DFT results

According to r²SCAN+rVV10, Pm-3m NdZn(100) on P4mm BaTiO3(100) has a shortest distance across of 2.47 Å and an interface dipole of -1.09 eV.
According to r²SCAN+rVV10, tetragonal titanium aluminide (001) on an orthorhombic Cd2GeAs4(001) substrate, coincidence cell 2 has a shortest distance across of 2.59 Å and an interface dipole of -0.0625 eV.
At the r²SCAN+rVV10 level, tetragonal ditungsten boride (101) on a rock-salt sodium iodide (100) substrate, coincidence cell 2 shows a shortest distance across of 2.69 Å and an interface dipole of 1.50 eV.
At the r²SCAN+rVV10 level, fcc gold(100) on a cubic magnesium ditelluride (100) substrate, coincidence cell 3 shows a shortest distance across of 2.71 Å and an interface dipole of 0.499 eV.
According to r²SCAN+rVV10, B2 VTc(111) on an orthorhombic bismuth trifluoride (100) substrate has a shortest distance across of 1.79 Å and an interface dipole of -2.64 eV.
At the r²SCAN+rVV10 level, trigonal zirconium ditelluride (0001) on an orthorhombic AlInN2(110) [wurtzite (10-10)] substrate shows a shortest distance across of 2.69 Å and an interface dipole of 0.0612 eV.
According to r²SCAN+rVV10, fcc copper(110) on a hexagonal cadmium selenide (11-20) substrate has a shortest distance across of 2.50 Å and an interface dipole of 0.0427 eV.
At the r²SCAN+rVV10 level, cubic TiRu(100) on a scheelite-type zirconium germanate (001) substrate shows a shortest distance across of 1.96 Å and an interface dipole of 0.254 eV.